Computed values

Within AM05, a (100)-oriented slab of Mn2ZrGe2 (about 8 Å thick (on the ordered crystal's own axes), with Ni for the outermost Mn) is found to have a magnetic moment of 0.4 μB per atom. Within DFT-HSE06, trigonal TlCrOsO6(11-20) surface [P312] (5.1 Å film) is found to have a magnetic moment of 0.1 μB per atom. The (10-10) surface of ScMnGe [P-62m] (5.6 Å film) was studied in DFT-r2SCAN, where its magnetic moment equals 1.4 μB per atom. monoclinic Pd2NiF8(100) surface [C2/m] (4.5 Å film) was studied in SOGGA (remark: not the ground state; doubtful), where its magnetic moment equals 0.1 μB per atom. Within HSE12s, tetragonal YHf4Co5(101) surface [P4/mmm] (9.2 Å film) is found to have a magnetic moment of 0.4 μB per atom. The (001) surface of MnCoPt2Ni2 [P2/m] (12.7 Å film) was studied in r2SCAN+rVV10, where its magnetic moment equals 1.3 μB per atom. cubic Ti6Al2C [Fm-3m] was studied in mBEEF, where its magnetic moment equals 0.2 μB per atom. Within v2-sregTM, tetragonal CeNi2Ge2 [I4/mmm] is found to have a magnetic moment of 0.1 μB per atom. Within DFT (LDA), rhombohedral RhCoPt2(11-20) surface [R-3m] (8.1 Å film) is found to have a magnetic moment of 0.6 μB per atom. Within SCAN+rVV10, orthorhombic Tl2VCl3F3 [Fmm2] is found to have a magnetic moment of 0.1 μB per atom. tetragonal NpCuPO [P4/nmm] was studied in DFT-PBEsol, where its magnetic moment equals 0.8 μB per atom. Within r2SCAN+rVV10, CuCo2As2O8 [P-1] is found to have a magnetic moment of 0.5 μB per atom. Within DFT-r2SCAN, tetragonal FeNi2(101) surface [I41/amd] (10.3 Å film) is found to have a magnetic moment of 1.5 μB per atom. tetragonal NiAsO4 [I41md] was studied in HISS, where its magnetic moment equals 0.2 μB per atom. Within DFT-r2SCAN, cubic FeRhCoGa [F-43m] is found to have a magnetic moment of 1.3 μB per atom. Within DFT-r2SCAN, an ultrathin sheet of orthorhombic CoSeBr [Pmmn] (2 layers) is found to have a magnetic moment of 0.0 μB per atom. Within DFT-PBEsol, tetragonal CoPtNi2(110) surface [P4mm] (5.5 Å film) is found to have a magnetic moment of 0.9 μB per atom. hexagonal VPd3(0001) surface [P63/mmc] (8.8 Å film) was studied in HISS (remark: doubtful: the cells may be in different spin or electronic states, so their differences needn't come from the stated change), where its magnetic moment equals 0.6 μB per atom. Within DFT-r2SCAN, monoclinic CsCaMnCl6(100) surface [C2] (13.8 Å film) is found to have a magnetic moment of 0.4 μB per atom. Within DFT-HSE06, tetragonal CrAl4 [I4/m] is found to have a magnetic moment of 0.1 μB per atom. tetragonal FePt2(001) surface [I4/mmm] (17.0 Å film) was studied in WC, where its magnetic moment equals 1.2 μB per atom. Within DFT-HSE06, monoclinic FePtTe4 [P2/m] is found to have a magnetic moment of 0.2 μB per atom. An ultrathin sheet of tetragonal MnCoSe2 [P-4m2] (2 layers) was studied in r2SCAN+rVV10, where its magnetic moment equals 1.5 μB per atom. orthorhombic Zr2V2CuAg3Ga8 [Fmm2] was studied in DFT-r2SCAN, where its magnetic moment equals 0.2 μB per atom. Within DFT-HSE06, the (110) surface of CrZn4 [I4/m] (12.6 Å film) is found to have a magnetic moment of 0.8 μB per atom. Within r2SCAN+rVV10, tetragonal Co5CuGa4 [P4/mmm] is found to have a magnetic moment of 0.3 μB per atom. tetragonal PuSbTe [P4/nmm] was studied in DFT-HSE06, where its magnetic moment equals 1.6 μB per atom. Within DFT (LDA), cubic TaMnRuGa(110) surface [F-43m] (8.5 Å film) is found to have a magnetic moment of 0.4 μB per atom. A (11-20)-oriented slab of RhCo3Pt (about 8 Å thick, with Cu for the outermost Rh) was studied in DFT-PBEsol, where its magnetic moment equals 1.2 μB per atom. Within DFT-HSE06, the (110) surface of Sc5CoAg4 [P4/mmm] (9.2 Å film) is found to have a magnetic moment of 0.0 μB per atom. Within DFT-PBEsol, tetragonal EuPdGe3(100) surface [I4mm] (4.4 Å film) is found to have a magnetic moment of 1.4 μB per atom. Within HISS, orthorhombic CsFe2Se3(110) surface [Cmcm] (14.8 Å film) is found to have a magnetic moment of 0.8 μB per atom.